Within transition-state theory on r2SCAN+rVV10, the reaction P-O + NH3 → P-NH2 + H-O of one molecule with one P-O bond in BPSG (Si28B6P4O75 model, Si:B:P = 14:3:2) (for a representative 1.58 Å bond between the P under attack (bound to 4 O) and the leaving-group O (bound to 1 B and 1 P, bond angle 140°)) (remark: not checked against measurements; the glass is a bond-switching model; other bonds change too; includes the molecule's move from another atom, where it may react more easily; rough, as the saddle's unstable mode wasn't resolved; no tunnelling or back reaction) is found to have a log₁₀(k0/s⁻¹) at 25 °C, with the zero-point term absorbed into the prefactor k0 of 13.7, a log10(k/s⁻¹) at 400 °C, with the molecule already next to the bond of -4.8, a log₁₀(k0/s⁻¹) at 400 °C, with the zero-point term absorbed into the prefactor k0 of 13.3, a log10(k/s⁻¹) at 900 °C, with the molecule already next to the bond of 2.7 and a log₁₀(k0/s⁻¹) at 900 °C, with the zero-point term absorbed into the prefactor k0 of 13.1.
Within transition-state theory on r2SCAN+rVV10, the reaction Si-H + NH3 → Si-NH2 + H2 of one molecule with one Si-H bond in non-crystalline SiCN hydrogenated to 21 at.% H (cell formula Si46N32C26H28) (for a representative 1.47 Å bond between the Si under attack (bound to 1 H, 2 N, 1 C) and the leaving-group H (bound to 1 Si)) (remark: not checked against measurements; the glass is a bond-switching model; other bonds change too; the highest of 2 saddles; no tunnelling or back reaction) is found to have a log₁₀(k0/s⁻¹) at 25 °C, with the zero-point term absorbed into the prefactor k0 of 12.8, a log₁₀(k0/s⁻¹) at 400 °C, with the zero-point term absorbed into the prefactor k0 of 12.5 and a log₁₀(k0/s⁻¹) at 900 °C, with the zero-point term absorbed into the prefactor k0 of 12.4.
The reaction Si-C + H2O → Si-OH + H-C of one molecule with one Si-C bond in hydrogen-free a-SiOC containing 9 at.% carbon (Si42C10O64 cell) (one representative site: d(Si–C) = 1.89 Å, attacked Si neighbors 3 O + 1 C, leaving C neighbors 4 Si, ∠Si–C–Si = 107°, 114°, 117° from this bond) was studied in transition-state theory on r2SCAN+rVV10 (remark: not checked against measurements; the glass is a bond-switching model; no tunnelling or back reaction), where its log₁₀(k0/s⁻¹) at 25 °C, with the zero-point term absorbed into the prefactor k0 equals 14.4, its log10(k/s⁻¹) at 400 °C, with the molecule already next to the bond equals -6.0, its lg r at 400 °C (reaction frequency r per bond in s⁻¹, gas uptake equilibrated at 1 bar) equals -12.9, its log₁₀(k0/s⁻¹) at 400 °C, with the zero-point term absorbed into the prefactor k0 equals 13.2, its log10(k/s⁻¹) at 900 °C, with the molecule already next to the bond equals 1.8 and its lg r at 900 °C (reaction frequency r per bond in s⁻¹, gas uptake equilibrated at 1 bar) equals -5.3.
Within transition-state theory on r2SCAN+rVV10, the reaction Si-CH3 + H2O → Si-OH + CH4 of one molecule with one Si-CH3 bond in organosilicate glass (SiCOH) with two methyl groups to three Si (modelled as Si27C18O45H54) (at one 1.84 Å bond picked as typical, with the attacked Si bonded to 3 O and 1 C, and the leaving C to 3 H and 1 Si at angles of 109°, 110° and 113° to the bond) (remark: not checked against measurements; the glass is a bond-switching model; no tunnelling or back reaction) is found to have a log₁₀(k0/s⁻¹) at 900 °C, with the zero-point term absorbed into the prefactor k0 of 11.7.
Within transition-state theory on r2SCAN+rVV10, the reaction Si-Si + H2O → Si-OH + H-Si of one molecule with one Si-Si bond in hydrogenated amorphous silicon carbide (a-SiC:H, 42 at.% H, Si40C44H60 cell) (for cleavage of one typical 2.31 Å bond between the Si under attack (bound to 1 H, 2 C, 1 Si) and the departing Si (bound to 2 C, 2 Si, at 103°, 113° and 114° to that bond)) (remark: not checked against measurements; the glass is a bond-switching model; other bonds change too; no tunnelling or back reaction) is found to have a log₁₀(k0/s⁻¹) at 25 °C, with the zero-point term absorbed into the prefactor k0 of 13.9, a log10(k/s⁻¹) at 400 °C, with the molecule already next to the bond of -6.8, a lg r at 400 °C (reaction frequency r per bond in s⁻¹, gas uptake equilibrated at 1 bar) of -12.0, a log₁₀(k0/s⁻¹) at 400 °C, with the zero-point term absorbed into the prefactor k0 of 12.7, a log10(k/s⁻¹) at 900 °C, with the molecule already next to the bond of 1.2 and a lg r at 900 °C (reaction frequency r per bond in s⁻¹, gas uptake equilibrated at 1 bar) of -4.5.
The reaction Si-O + HF → Si-F + H-O of one molecule with one Si-O bond in amorphous SiO2 containing one OH for every six silicon atoms (simulated as Si36O75H6) (one scissile bond of 1.61 Å selected for a low-lying transition state, with 4 O around the target Si and 2 Si around the leaving O, whose other bond is at 130° to it) was studied in transition-state theory on r2SCAN+rVV10 (remark: not checked against measurements; the glass is a bond-switching model; the attacked bond doesn't fully break; no tunnelling or back reaction), where its log₁₀(k0/s⁻¹) at 900 °C, with the zero-point term absorbed into the prefactor k0 equals 12.1.
Within transition-state theory on r2SCAN+rVV10, the reaction Si-N + H2O → Si-OH + H-N of one molecule with one Si-N bond in Si4O5N2 in the amorphous state (one representative scissile bond of 1.73 Å making angles of 131° and 131° at N, first shells: 2 O and 2 N around the attacked Si, 3 Si around the leaving N) (remark: not checked against measurements; a learned potential made the glass; rough, as the saddle's unstable mode wasn't resolved; the attacked bond doesn't fully break; a higher saddle may lie on the way; no tunnelling or back reaction) is found to have a log₁₀(k0/s⁻¹) at 25 °C, with the zero-point term absorbed into the prefactor k0 of 12.7, a log10(k/s⁻¹) at 400 °C, with the molecule already next to the bond of -3.1, a lg r at 400 °C (reaction frequency r per bond in s⁻¹, gas uptake equilibrated at 1 bar) of -5.9, a log₁₀(k0/s⁻¹) at 400 °C, with the zero-point term absorbed into the prefactor k0 of 12.1, a log10(k/s⁻¹) at 900 °C, with the molecule already next to the bond of 3.1 and a lg r at 900 °C (reaction frequency r per bond in s⁻¹, gas uptake equilibrated at 1 bar) of -1.4.
Within transition-state theory on r2SCAN+rVV10, the reaction Se-Se + HF → Se-F + H-Se of one molecule with one Se-Se bond in GeSe2 in the amorphous state (at one 2.31 Å bond picked as typical, with the attacked Se bonded to 1 Se and 1 Ge, and the leaving Se to 1 Se and 1 Ge at an angle of 100° to the bond) (remark: not checked against measurements; a learned potential made the glass; the attacked bond doesn't fully break; no tunnelling or back reaction) is found to have a log₁₀(k0/s⁻¹) at 25 °C, with the zero-point term absorbed into the prefactor k0 of 13.2, a log10(k/s⁻¹) at 400 °C, with the molecule already next to the bond of -4.0, a lg r at 400 °C (reaction frequency r per bond in s⁻¹, gas uptake equilibrated at 1 bar) of -7.1, a log₁₀(k0/s⁻¹) at 400 °C, with the zero-point term absorbed into the prefactor k0 of 12.4, a log10(k/s⁻¹) at 900 °C, with the molecule already next to the bond of 2.7 and a lg r at 900 °C (reaction frequency r per bond in s⁻¹, gas uptake equilibrated at 1 bar) of -1.3.
Within transition-state theory on r2SCAN+rVV10, the reaction Ti-O + HF → Ti-F + H-O of one molecule with one Ti-O bond in TiO2 in the amorphous state (for one 1.79 Å Ti–O bond selected for low product energy, attacked Ti coordinated by 5 O, leaving O by 2 Ti, Ti–O–Ti angle 138°) (remark: not checked against measurements; a learned potential made the glass; other bonds change too; the attacked bond doesn't fully break; no tunnelling or back reaction) is found to have a log₁₀(k0/s⁻¹) at 25 °C, with the zero-point term absorbed into the prefactor k0 of 13.8, a log₁₀(k0/s⁻¹) at 400 °C, with the zero-point term absorbed into the prefactor k0 of 13.2 and a log₁₀(k0/s⁻¹) at 900 °C, with the zero-point term absorbed into the prefactor k0 of 13.0.
The reaction Si-CH3 + H2 → Si-H + CH4 of one molecule with one Si-CH3 bond in Si30C10O55H30 model of organosilicate glass (SiCOH) with a methyl-to-silicon ratio of 1:3 (one representative site, d(Si–C) = 1.83 Å, attacked Si bound to 3 O + 1 C, leaving C to 3 H + 1 Si, ∠Si–C–X = 110°, 111°, 112°) was studied in transition-state theory on r2SCAN+rVV10 (remark: not checked against measurements; the glass is a bond-switching model; other bonds change too; no tunnelling or back reaction), where its log₁₀(k0/s⁻¹) at 25 °C, with the zero-point term absorbed into the prefactor k0 equals 10.3, its log10(k/s⁻¹) at 400 °C, with the molecule already next to the bond equals -11.6, its lg r at 400 °C (reaction frequency r per bond in s⁻¹, gas uptake equilibrated at 1 bar) equals -16.0, its log₁₀(k0/s⁻¹) at 400 °C, with the zero-point term absorbed into the prefactor k0 equals 10.4, its log10(k/s⁻¹) at 900 °C, with the molecule already next to the bond equals -2.4 and its lg r at 900 °C (reaction frequency r per bond in s⁻¹, gas uptake equilibrated at 1 bar) equals -6.4.
Within transition-state theory on r2SCAN+rVV10, the reaction Si-H + HF → Si-F + H2 of one molecule with one Si-H bond in silicon-rich amorphous SiN:H network in which H makes up 13% of the atoms (Si52N56H16 cell) (one typical site, r(Si–H) = 1.47 Å, CN of attacked Si = 1 H + 3 N, CN of leaving H = 1 Si) (remark: not checked against measurements; the glass is a bond-switching model; no tunnelling or back reaction) is found to have a log₁₀(k0/s⁻¹) at 25 °C, with the zero-point term absorbed into the prefactor k0 of 14.2, a log10(k/s⁻¹) at 400 °C, with the molecule already next to the bond of 6.7, a lg r at 400 °C (reaction frequency r per bond in s⁻¹, gas uptake equilibrated at 1 bar) of -2.0, a log₁₀(k0/s⁻¹) at 400 °C, with the zero-point term absorbed into the prefactor k0 of 13.4, a log10(k/s⁻¹) at 900 °C, with the molecule already next to the bond of 9.3 and a lg r at 900 °C (reaction frequency r per bond in s⁻¹, gas uptake equilibrated at 1 bar) of 1.3.
Within transition-state theory on r2SCAN+rVV10, the reaction Si-C + H2 → Si-H + H-C of one molecule with one Si-C bond in amorphous organosilicate dielectric (SiCOH) with a CH2 bridge fraction of 0.25 (model composition Si32C16O48H32) (one bond chosen for product stability, 1.87 Å long, coordination 2 O + 2 C at the attacked Si and 2 H + 2 Si at the leaving C, angles to the bond at that C 107°, 111°, 116°) (remark: not checked against measurements; the glass is a bond-switching model; other bonds change too; no tunnelling or back reaction) is found to have a log₁₀(k0/s⁻¹) at 25 °C, with the zero-point term absorbed into the prefactor k0 of 9.2, a log10(k/s⁻¹) at 400 °C, with the molecule already next to the bond of -12.3, a lg r at 400 °C (reaction frequency r per bond in s⁻¹, gas uptake equilibrated at 1 bar) of -14.6, a log₁₀(k0/s⁻¹) at 400 °C, with the zero-point term absorbed into the prefactor k0 of 9.2, a log10(k/s⁻¹) at 900 °C, with the molecule already next to the bond of -3.3 and a lg r at 900 °C (reaction frequency r per bond in s⁻¹, gas uptake equilibrated at 1 bar) of -5.6.
The reaction Si-Si + NH3 → Si-NH2 + H-Si of one molecule with one Si-Si bond in hydrogenated a-Si containing 10 atomic percent hydrogen (represented by H12Si108) (for a typical Si–Si bond of 2.37 Å, with 4 Si neighbors on the attacked atom and 4 on the leaving atom, whose other bonds make angles of 90°, 96° and 116° with this bond) was studied in transition-state theory on r2SCAN+rVV10 (remark: not checked against measurements; a learned potential made the glass; other bonds change too; the highest of 2 saddles; includes the molecule's move from another atom, where it may react more easily; no tunnelling or back reaction), where its log₁₀(k0/s⁻¹) at 25 °C, with the zero-point term absorbed into the prefactor k0 equals 12.7, its log10(k/s⁻¹) at 400 °C, with the molecule already next to the bond equals 6.7, its log₁₀(k0/s⁻¹) at 400 °C, with the zero-point term absorbed into the prefactor k0 equals 12.7, its log10(k/s⁻¹) at 900 °C, with the molecule already next to the bond equals 9.2 and its log₁₀(k0/s⁻¹) at 900 °C, with the zero-point term absorbed into the prefactor k0 equals 12.7.
Within transition-state theory on r2SCAN+rVV10, the reaction P-O + NH3 → P-NH2 + H-O of one molecule with one P-O bond in P2O5-SiO2 glass with an atomic ratio Si:P of 8:1 (model composition Si32P4O74) (local geometry of one site picked for a low-energy final state: 1.58 Å bond from the attacked P (4 O ligands) to the leaving O (bound to 1 P and 1 Si, 147° apart)) (remark: not checked against measurements; the glass is a bond-switching model; other bonds change too; the highest of 2 saddles; the H passes by way of another atom; includes the molecule's move from another atom, where it may react more easily; a higher saddle may lie on the way; no tunnelling or back reaction) is found to have a log₁₀(k0/s⁻¹) at 25 °C, with the zero-point term absorbed into the prefactor k0 of 15.8, a log10(k/s⁻¹) at 400 °C, with the molecule already next to the bond of 2.4, a log₁₀(k0/s⁻¹) at 400 °C, with the zero-point term absorbed into the prefactor k0 of 14.5, a log10(k/s⁻¹) at 900 °C, with the molecule already next to the bond of 7.2 and a log₁₀(k0/s⁻¹) at 900 °C, with the zero-point term absorbed into the prefactor k0 of 14.1.
Within transition-state theory on r2SCAN+rVV10, the reaction Si-C + H2O → Si-OH + H-C of one molecule with one Si-C bond in Si28B24N54C8H10 model of amorphous SiBCN with 8 at.% hydrogen (one representative site, d(Si–C) = 1.81 Å, attacked Si bound to 2 N + 2 C, leaving C to 2 B + 2 Si, ∠Si–C–X = 81°, 104°, 132°) (remark: not checked against measurements; the glass is a bond-switching model; other bonds change too; the attacked bond doesn't fully break; no tunnelling or back reaction) is found to have a log₁₀(k0/s⁻¹) at 25 °C, with the zero-point term absorbed into the prefactor k0 of 13.3, a log₁₀(k0/s⁻¹) at 400 °C, with the zero-point term absorbed into the prefactor k0 of 12.3 and a log₁₀(k0/s⁻¹) at 900 °C, with the zero-point term absorbed into the prefactor k0 of 12.0.
Within transition-state theory on r2SCAN+rVV10, the reaction Al-O + H2O → Al-OH + H-O of one molecule with one Al-O bond in Al2SiO5 in the amorphous state (for one 1.92 Å Al–O bond chosen for its low-energy transition state, attacked Al coordinated by 5 O, leaving O by 3 Al, Al–O–Al angles 124° and 127° to that bond) (remark: not checked against measurements; a learned potential made the glass; rough, as the saddle's unstable mode wasn't resolved; a higher saddle may lie on the way; no tunnelling or back reaction) is found to have a log₁₀(k0/s⁻¹) at 25 °C, with the zero-point term absorbed into the prefactor k0 of 14.1, a log₁₀(k0/s⁻¹) at 400 °C, with the zero-point term absorbed into the prefactor k0 of 13.3 and a log₁₀(k0/s⁻¹) at 900 °C, with the zero-point term absorbed into the prefactor k0 of 13.0.